DFT results

H2 adsorbed on methylated amorphous SiO2 (a model of SiOCH), with 2.8 Si-CH3 and 1.4 OH per nm², carrying the product of O-H* + Ru(EtCp)2 → O-Ru(EtCp)* + EtCpH (in-plane cell area 1.45 nm²) was studied in r²SCAN+rVV10 (remark: one patch of a glass that a learned potential made; the precursor's own reaction is doubtful; the slab may have a lower form), where its shortest distance from the molecule's H to the surface's Ru equals 1.72 Å, its elongation of the molecule's most stretched H-H bond on adsorption equals 15 % and its net Bader charge of the adsorbed molecule equals -0.03 e. the reaction Ti(CH3CH(CH3)O)4* → Ti(CH3CH(CH3)O)3* + CH3CH(CH3)O* on N/Ti-terminated TiN(100) was studied in r²SCAN+rVV10//rev-vdW-DF2 (remark: this method puts whole depositions too far uphill), where its reaction energy (each species adsorbed separately) equals 1.48 eV. Within r²SCAN on r²SCAN+rVV10 geometries, a C atom (bonded to H, O and 2 C; one of 4 alike) of gaseous tetraisopropoxotitanium (Ti(OiPr)4) (isolated-molecule calculation) is found to have a Bader charge of C (ground state) of 0.60 e, a Bader charge of C (with the core hole, counting its charge) of -0.51 e and a range of the initial-state C 1s shifts over the like atoms (highest less lowest) of 0.30 eV. Mn at the Σ11 [1-10] symmetric tilt grain boundary with (113) boundary plane in fcc Rh (replacing Rh, 2.78 solute atoms per nm²) was studied in LDA + Landauer transport (remark: the same calculation in r2SCAN missed its lab check on pure metals' clean boundaries; what a magnetic solute adds depends strongly on the functional; may not be converged), where its specific resistance added to the clean boundary's equals 0.062 fΩ m², its specific resistance equals 0.263 fΩ m², its mean electron reflection probability equals 38.2 % and its Landauer conductance per area equals 1.452 ×10¹⁵ S/m².